| crystal | case | theory | remark | result |
|---|---|---|---|---|
| the reaction MoOF4* + AlH2* → MoOF3* + AlH2F* on Mo(110) | - | harmonic transition-state theory on optB88-vdW//rev-vdW-DF2 | the same calculation in rev-vdW-DF2 missed its lab check on barriers | log10 of the forward rate constant in s⁻¹ (200 °C, per site at unit coverages) 9.5; log10 of the forward rate constant in s⁻¹ (300 °C, per site at unit coverages) 10.0; log10 of the forward rate constant in s⁻¹ (400 °C, per site at unit coverages) 10.3; log10 of the backward rate constant in s⁻¹ (300 °C, per site at unit coverages) -2.3 |
| the reaction Ru(dmbd)(CO)2* → Ru(CO)2* + dmbd* on Ru(0001) | dmbd: 2,3-dimethylbutadiene | harmonic transition-state theory on optB88-vdW//rev-vdW-DF2 | the same calculation in rev-vdW-DF2 missed its lab check on barriers; an earlier saddle may be higher; only an estimate, as no saddle converged | log10 of the forward rate constant in s⁻¹ (200 °C) 2.8; log10 of the forward rate constant in s⁻¹ (300 °C) 4.9; log10 of the forward rate constant in s⁻¹ (400 °C) 6.3; log10 of the backward rate constant in s⁻¹ (300 °C, per site at unit coverages) 4.1 |
| MoSi₂(101̄1) surface reaction CH₂CCH* → CHCCH* + H* (hexagonal crystal structure, Si-terminated slab) | - | harmonic transition-state theory on RPBE//rev-vdW-DF2 | - | log10 of the forward rate constant in s⁻¹ (200 °C) 7.1; log10 of the forward rate constant in s⁻¹ (300 °C) 8.1; log10 of the forward rate constant in s⁻¹ (400 °C) 8.8; log10 of the backward rate constant in s⁻¹ (300 °C, per site at unit coverages) 6.4 |
| CH₃NHCCH₂(a) → CH₂CNHCH₂(a) + H(a) on the Rh(111) facet | - | harmonic transition-state theory on optB88-vdW//rev-vdW-DF2 | the same calculation in rev-vdW-DF2 missed its lab check on barriers | log10 of the forward rate constant in s⁻¹ (200 °C) 6.8; log10 of the forward rate constant in s⁻¹ (300 °C) 8.0; log10 of the forward rate constant in s⁻¹ (400 °C) 8.8; log10 of the backward rate constant in s⁻¹ (300 °C, per site at unit coverages) 6.8 |
| reaction Ir(MeCp)* + O* → Ir(cyclo[C(CH2)CHCHCHCH])* + OH* on Ir(111) | - | harmonic transition-state theory on r²SCAN+rVV10//rev-vdW-DF2 | the same calculation in rev-vdW-DF2 missed its lab check on barriers; the barrier may be too low, as DFT didn't follow the whole path | log10 of the forward rate constant in s⁻¹ (200 °C, per site at unit coverages) -1.1; log10 of the forward rate constant in s⁻¹ (300 °C, per site at unit coverages) 1.3; log10 of the forward rate constant in s⁻¹ (400 °C, per site at unit coverages) 2.9; log10 of the backward rate constant in s⁻¹ (300 °C, per site at unit coverages) 4.7 |